DFT results

We ran HSE06 hybrid DFT on monoclinic Mg4ZnS2Te2Se [No. 8] (remark: doubtful: it includes the strain energy of another functional's geometry) and found that its mixing enthalpy with respect to Imm2 Mg4ZnS2Se3 and Imm2 Mg4ZnS2Te3 is -0.570 meV per atom. When Mg4ZnS2TeSe2 [Cm] is calculated with optB88-vdW (remark: doubtful: it includes the strain energy of another functional's geometry), the mixing enthalpy with respect to Imm2 Mg4ZnS2Se3 and Imm2 Mg4ZnS2Te3 is 13.69 meV per atom.